r2SCAN gives Zn2GeSiP4 [I-4] a highest principal lattice thermal conductivity (LTC) at 300 K from an r2SCAN phonon BTE calculation of 31.05 W m⁻¹ K⁻¹.
r2SCAN gives Mn2TaSe6 [C2/m] (temperature: 300) (remark: without scattering by electrons or spins; metallic, and in good metals electrons carry most of the heat; the lattice part leaves out scattering by electrons, so may be too high) a highest principal lattice thermal conductivity (LTC) at 300 K from an r2SCAN phonon BTE calculation of 3.15 W m⁻¹ K⁻¹, an isotopically pure average lattice thermal conductivity at 300 K (r2SCAN, BTE) of 1.85 W m⁻¹ K⁻¹, a lattice thermal conductivity along the a axis at 300 K from the Boltzmann transport equation with r2SCAN of 1.10 W m⁻¹ K⁻¹, a r2SCAN lattice thermal conductivity κ_L in the b direction at 300 K from the phonon Boltzmann equation of 3.15 W m⁻¹ K⁻¹ and a c-axis lattice thermal conductivity at 300 K from the Boltzmann transport equation with r2SCAN of 1.18 W m⁻¹ K⁻¹.
r2SCAN predicts that brownmillerite-type In₂O₅Sr₂ has a highest principal lattice thermal conductivity (LTC) at 300 K from an r2SCAN phonon BTE calculation of 2.60 W m⁻¹ K⁻¹, an isotopically pure average lattice thermal conductivity at 300 K (r2SCAN, BTE) of 2.50 W m⁻¹ K⁻¹, a 4ph scattering rate Γ_4ph normalised by the total rate for heat-carrying modes at 300 K (BTE with r2SCAN force constants) of 8.4 %, a phonon MFP at 50% of cumulative κ_L at 300 K from the Boltzmann transport equation with r2SCAN of 28.9 nm, a lattice thermal conductivity along the a axis at 300 K from the Boltzmann transport equation with r2SCAN of 2.39 W m⁻¹ K⁻¹ and a r2SCAN lattice thermal conductivity κ_L in the b direction at 300 K from the phonon Boltzmann equation of 2.50 W m⁻¹ K⁻¹.
r2SCAN+rVV10 predicts that Bi₃S₆Y [No. 11] has a highest principal lattice thermal conductivity (LTC) at 300 K from an r2SCAN phonon BTE calculation of 2.76 W m⁻¹ K⁻¹.
r2SCAN predicts that O₆Sc₂U [No. 162] (temperature: 300) has a highest principal lattice thermal conductivity (LTC) at 300 K from an r2SCAN phonon BTE calculation of 10.96 W m⁻¹ K⁻¹, an isotopically pure average lattice thermal conductivity at 300 K (r2SCAN, BTE) of 10.05 W m⁻¹ K⁻¹, a 4ph scattering rate Γ_4ph normalised by the total rate for heat-carrying modes at 300 K (BTE with r2SCAN force constants) of 2.5 %, a phonon MFP at 50% of cumulative κ_L at 300 K from the Boltzmann transport equation with r2SCAN of 40.1 nm, a lattice thermal conductivity along the a axis at 300 K from the Boltzmann transport equation with r2SCAN of 9.59 W m⁻¹ K⁻¹ and a r2SCAN lattice thermal conductivity κ_L in the b direction at 300 K from the phonon Boltzmann equation of 9.59 W m⁻¹ K⁻¹.
r2SCAN predicts that NdOSbZn [No. 129] (temperature: 300) has a highest principal lattice thermal conductivity (LTC) at 300 K from an r2SCAN phonon BTE calculation of 4.19 W m⁻¹ K⁻¹, an isotopically pure average lattice thermal conductivity at 300 K (r2SCAN, BTE) of 3.48 W m⁻¹ K⁻¹, a 4ph scattering rate Γ_4ph normalised by the total rate for heat-carrying modes at 300 K (BTE with r2SCAN force constants) of 11.4 %, a phonon MFP at 50% of cumulative κ_L at 300 K from the Boltzmann transport equation with r2SCAN of 12.0 nm, a lattice thermal conductivity along the a axis at 300 K from the Boltzmann transport equation with r2SCAN of 4.19 W m⁻¹ K⁻¹ and a r2SCAN lattice thermal conductivity κ_L in the b direction at 300 K from the phonon Boltzmann equation of 4.19 W m⁻¹ K⁻¹.
r2SCAN+rVV10 predicts that Hg₂MgTe₄Zn [No. 82] has a highest principal lattice thermal conductivity (LTC) at 300 K from an r2SCAN phonon BTE calculation of 0.85 W m⁻¹ K⁻¹.
r2SCAN gives Ag₂CuTaTe₄ [No. 111] a highest principal lattice thermal conductivity (LTC) at 300 K from an r2SCAN phonon BTE calculation of 3.26 W m⁻¹ K⁻¹.
r2SCAN+rVV10 gives PbAu2F8 [P-1] a highest principal lattice thermal conductivity (LTC) at 300 K from an r2SCAN phonon BTE calculation of 3.50 W m⁻¹ K⁻¹.
r2SCAN+rVV10 gives Ag₂In₂Se₆Si [No. 9] a highest principal lattice thermal conductivity (LTC) at 300 K from an r2SCAN phonon BTE calculation of 0.69 W m⁻¹ K⁻¹.
r2SCAN predicts that BaHfN₂ [No. 129] has a highest principal lattice thermal conductivity (LTC) at 300 K from an r2SCAN phonon BTE calculation of 7.57 W m⁻¹ K⁻¹.
r2SCAN+rVV10 predicts that aluminium antimonide has a highest principal lattice thermal conductivity (LTC) at 300 K from an r2SCAN phonon BTE calculation of 56.30 W m⁻¹ K⁻¹ and a gain in phonon thermal conductivity at 300 K on removing isotope scattering (r2SCAN with a dispersion correction) of 4.25 %.
r2SCAN gives NaO₈Ta₃ [No. 14] a highest principal lattice thermal conductivity (LTC) at 300 K from an r2SCAN phonon BTE calculation of 4.96 W m⁻¹ K⁻¹.
r2SCAN gives O₁₆Sr₂Zr₇ [No. 148] a highest principal lattice thermal conductivity (LTC) at 300 K from an r2SCAN phonon BTE calculation of 6.72 W m⁻¹ K⁻¹.
r2SCAN+rVV10 gives rhombohedral perovskite AlBiO₃ a highest principal lattice thermal conductivity (LTC) at 300 K from an r2SCAN phonon BTE calculation of 5.30 W m⁻¹ K⁻¹.
r2SCAN predicts that AlCNSi [No. 31] (temperature: 300) has a highest principal lattice thermal conductivity (LTC) at 300 K from an r2SCAN phonon BTE calculation of 294.25 W m⁻¹ K⁻¹, an isotopically pure average lattice thermal conductivity at 300 K (r2SCAN, BTE) of 262.00 W m⁻¹ K⁻¹, a 4ph scattering rate Γ_4ph normalised by the total rate for heat-carrying modes at 300 K (BTE with r2SCAN force constants) of 1.5 %, a phonon MFP at 50% of cumulative κ_L at 300 K from the Boltzmann transport equation with r2SCAN of 443.3 nm, a lattice thermal conductivity along the a axis at 300 K from the Boltzmann transport equation with r2SCAN of 294.25 W m⁻¹ K⁻¹ and a r2SCAN lattice thermal conductivity κ_L in the b direction at 300 K from the phonon Boltzmann equation of 237.46 W m⁻¹ K⁻¹.
r2SCAN+rVV10 predicts that F₄Li₂Mg [No. 55] has a highest principal lattice thermal conductivity (LTC) at 300 K from an r2SCAN phonon BTE calculation of 4.03 W m⁻¹ K⁻¹.
r2SCAN predicts that CaO₂Zn [No. 62] has a highest principal lattice thermal conductivity (LTC) at 300 K from an r2SCAN phonon BTE calculation of 5.31 W m⁻¹ K⁻¹.
r2SCAN predicts that M-yttrium orthotantalate [No. 15] has a highest principal lattice thermal conductivity (LTC) at 300 K from an r2SCAN phonon BTE calculation of 6.46 W m⁻¹ K⁻¹.
r2SCAN gives Al2(CN2)3 [R-3c] a highest principal lattice thermal conductivity (LTC) at 300 K from an r2SCAN phonon BTE calculation of 18.84 W m⁻¹ K⁻¹.
r2SCAN+rVV10 predicts that La₃ScSe₆ [No. 148] has a highest principal lattice thermal conductivity (LTC) at 300 K from an r2SCAN phonon BTE calculation of 2.03 W m⁻¹ K⁻¹.
r2SCAN+rVV10 gives MgZnTe2 [Pmn21] a highest principal lattice thermal conductivity (LTC) at 300 K from an r2SCAN phonon BTE calculation of 11.95 W m⁻¹ K⁻¹.
r2SCAN predicts that Ba3ZrF10 [Cmcm] has a highest principal lattice thermal conductivity (LTC) at 300 K from an r2SCAN phonon BTE calculation of 1.18 W m⁻¹ K⁻¹.
r2SCAN gives Ca₃GaN₃ [No. 176] a highest principal lattice thermal conductivity (LTC) at 300 K from an r2SCAN phonon BTE calculation of 8.84 W m⁻¹ K⁻¹ and a r2SCAN gain in phonon thermal conductivity at 300 K with all elements monoisotopic of 1.2 %.
r2SCAN+rVV10 gives As₄Ba₄Si [No. 218] a highest principal lattice thermal conductivity (LTC) at 300 K from an r2SCAN phonon BTE calculation of 1.44 W m⁻¹ K⁻¹.
r2SCAN+rVV10 predicts that Ge₂Te₃ [No. 5] (temperature: 300) has a highest principal lattice thermal conductivity (LTC) at 300 K from an r2SCAN phonon BTE calculation of 0.57 W m⁻¹ K⁻¹, an isotopically pure average lattice thermal conductivity at 300 K (r2SCAN, BTE) of 0.49 W m⁻¹ K⁻¹, a 4ph scattering rate Γ_4ph normalised by the total rate for heat-carrying modes at 300 K (BTE with r2SCAN force constants) of 26.4 %, a phonon MFP at 50% of cumulative κ_L at 300 K from the Boltzmann transport equation with r2SCAN of 23.3 nm, a lattice thermal conductivity along the a axis at 300 K from the Boltzmann transport equation with r2SCAN of 0.56 W m⁻¹ K⁻¹ and a r2SCAN lattice thermal conductivity κ_L in the b direction at 300 K from the phonon Boltzmann equation of 0.57 W m⁻¹ K⁻¹.
r2SCAN gives RbMoSbO6 [Ima2] a highest principal lattice thermal conductivity (LTC) at 300 K from an r2SCAN phonon BTE calculation of 2.43 W m⁻¹ K⁻¹.
r2SCAN predicts that CuK₂P [No. 63] has a highest principal lattice thermal conductivity (LTC) at 300 K from an r2SCAN phonon BTE calculation of 2.00 W m⁻¹ K⁻¹.
r2SCAN+rVV10 gives GaNdTe₂ [No. 11] a highest principal lattice thermal conductivity (LTC) at 300 K from an r2SCAN phonon BTE calculation of 1.31 W m⁻¹ K⁻¹.
r2SCAN predicts that BaO₆SiTe [No. 149] has a highest principal lattice thermal conductivity (LTC) at 300 K from an r2SCAN phonon BTE calculation of 10.60 W m⁻¹ K⁻¹ and a r2SCAN gain in phonon thermal conductivity at 300 K with all elements monoisotopic of 1.29 %.
r2SCAN+rVV10 predicts that Ca₂OSb₂Sr₂ [No. 139] has a highest principal lattice thermal conductivity (LTC) at 300 K from an r2SCAN phonon BTE calculation of 5.77 W m⁻¹ K⁻¹.
r2SCAN predicts that kesterite Ag₂SnTe₄Zn has a highest principal lattice thermal conductivity (LTC) at 300 K from an r2SCAN phonon BTE calculation of 1.73 W m⁻¹ K⁻¹.